According to r2SCAN+rVV10, CH₄Co₂O₇P₂ (C2/c, no. 15) has an electron effective mass m* along a direction tilted 11° from the reciprocal axis a* of 20 mₑ.
According to r2SCAN, Ga2 Ra1 S6 Si1 (P1, no. 1) has an electron effective mass at 16° from the normal to the ac plane of 0.29 mₑ, an effective electron mass at 19° to the c direction of 0.79 mₑ and an electron effective mass m* along a direction tilted 19° from the reciprocal axis a* of 0.94 mₑ.
At the r2SCAN+U level, Fe2 O13 Ru2 Sr8 (C2/m, no. 12) shows an effective electron mass at 13° to the c direction of 4.3 mₑ and an electron effective mass m* along a direction tilted 13° from the reciprocal axis a* of 12 mₑ.
At the r2SCAN level, CaAl2P2 (P63/mmc) shows an effective mass of electrons in the (001) plane of 0.26 mₑ and a c-axis electron effective mass of 2.7 mₑ.
According to r2SCAN+U, MgW2O6 (Pmn21) has an effective mass of electrons along the crystallographic b axis of 1.4 mₑ, a c-axis electron effective mass of 1.5 mₑ and an a-axis electron effective mass of 2.8 mₑ.
According to r2SCAN, Ca1 Cu2 La2 O7 (I4/mmm, no. 139) has an effective mass of electrons in the (001) plane of 0.96 mₑ and a c-axis electron effective mass of 18 mₑ.
According to r2SCAN+U, Cs5CaNi4F15 (P63/mmc) has a c-axis electron effective mass of 34 mₑ.
According to r2SCAN, titanium niobium oxide (TiNb₂O₇) (Cm, no. 8) has an effective mass of electrons along the crystallographic b axis of 0.56 mₑ, an effective electron mass at 8° to the c direction of 1.8 mₑ and an electron effective mass m* along a direction tilted 8° from the reciprocal axis a* of 4.4 mₑ.
According to r2SCAN+U, Cs1 Ni1 O8 Se2 (R-3, no. 148) has an effective mass of electrons in the (001) plane of 5.8 mₑ.
According to r2SCAN, At1 La1 Li2 O6 (R-3, no. 148) has an effective mass of electrons in the (001) plane of 1.7 mₑ and a c-axis electron effective mass of 0.92 mₑ.
According to r2SCAN, F5 Li1 Sn1 (C2/c, no. 15) has an effective electron mass at 3° to the c direction of 0.69 mₑ, an electron effective mass m* along a direction tilted 3° from the reciprocal axis a* of 0.92 mₑ and an effective mass of electrons along the crystallographic b axis of 0.94 mₑ.
At the r2SCAN level, Mg1 Nb2 O4 (Pbcm, no. 57) shows an effective mass of electrons along the crystallographic b axis of 0.87 mₑ, a c-axis electron effective mass of 1.4 mₑ and an a-axis electron effective mass of 1.4 mₑ.
At the r2SCAN+U+rVV10 level, TlRhVCl6 (P312) shows an effective mass of electrons in the (001) plane of 3.4 mₑ and a c-axis electron effective mass of 1.4 mₑ.
At the r2SCAN level, F3 O2 Rb2 V1 (Pnma, no. 62) shows an a-axis electron effective mass of 10 mₑ and an effective mass of electrons along the crystallographic b axis of 11 mₑ.
At the r2SCAN level, K3 Np1 O6 Sr2 (C2/m, no. 12) shows an a-axis electron effective mass of 7.5 mₑ and an effective mass of electrons along the crystallographic b axis of 17 mₑ.
At the r2SCAN+rVV10 level, As2 Fe1 K3 (Ibam, no. 72) shows a c-axis electron effective mass of 1.4 mₑ, an a-axis electron effective mass of 2.3 mₑ and an effective mass of electrons along the crystallographic b axis of 27 mₑ.
At the r2SCAN+rVV10 level, CsLiPaSe3 (Cmcm) shows an a-axis electron effective mass of 3.7 mₑ, a c-axis electron effective mass of 12 mₑ and an effective mass of electrons along the crystallographic b axis of 36 mₑ.
At the r2SCAN level, TlTaO4 (P2/c) shows a m_e* (⊥ bc) of 0.43 mₑ, an effective mass of electrons along the crystallographic b axis of 0.81 mₑ and a c-axis electron effective mass of 3.1 mₑ.
At the r2SCAN+rVV10 level, Pu2 Sc1 Te6 Tl3 (C2/m, no. 12) shows a m_e* (5° from [100]) of 6.2 mₑ, a m_e* at 5° from the ab-plane normal of 15 mₑ and an effective mass of electrons along the crystallographic b axis of 16 mₑ.
At the r2SCAN+rVV10 level, Ag1 Cl5 Rb1 Sc1 (C2/c, no. 15) shows an effective electron mass along c* of 0.92 mₑ, an a-axis electron effective mass of 2.7 mₑ and an effective mass of electrons along the crystallographic b axis of 2.9 mₑ.
At the r2SCAN level, PtS (P42/mmc) shows an effective mass of electrons in the (001) plane of 1.2 mₑ and a c-axis electron effective mass of 0.70 mₑ.
According to r2SCAN+rVV10, Na₂(HPO₃F)₂·5H₂O (C2/c, no. 15) has an effective electron mass at 3° to the c direction of 0.54 mₑ, an effective mass of electrons along the crystallographic b axis of 0.55 mₑ and an electron effective mass m* along a direction tilted 3° from the reciprocal axis a* of 0.58 mₑ.
According to r2SCAN, Cs1 O12 Te2 V3 (P6₃, no. 173) has an effective mass of electrons in the (001) plane of 29 mₑ and a c-axis electron effective mass of 8.0 mₑ.
At the r2SCAN+rVV10 level, C₁₄H₁₂FNO₂ (Pc, no. 7) shows an effective mass of electrons along the crystallographic b axis of 21 mₑ and an effective electron mass at 4° to the c direction of 49 mₑ.